Computed values

Mn₂Cu₃Au₄ (C2/m) by DFT-r2SCAN => Fermi-level density of states g(EF) in the presence of SOC 0.29 per eV per atom
Gd₃Pt₂Si₄ (C2/m) by DFT-r2SCAN => Fermi-level density of states g(EF) in the presence of SOC 0.42 per eV per atom
Y₈GeTe₄Se₃ (R3̄m) by r2SCAN+rVV10 => Fermi-level density of states g(EF) in the presence of SOC 0.40 per eV per atom
Hf₂ZnIn (P4/mmm) by DFT-r2SCAN => Fermi-level density of states g(EF) in the presence of SOC 0.78 per eV per atom
Na₂AgNpS₄ (P2/m) by DFT-r2SCAN => Fermi-level density of states g(EF) in the presence of SOC 0.20 per eV per atom
Ta₂Mo (I4/mmm) by DFT-r2SCAN => Fermi-level density of states g(EF) in the presence of SOC 0.90 per eV per atom
Hf2Mn7 (C2) by DFT-r2SCAN => Fermi-level density of states g(EF) in the presence of SOC 0.79 per eV per atom, SOC-corrected cohesive energy 3.91 eV atom⁻¹
Na4AuSn (Fmmm) by DFT-r2SCAN => Fermi-level density of states g(EF) in the presence of SOC 0.37 per eV per atom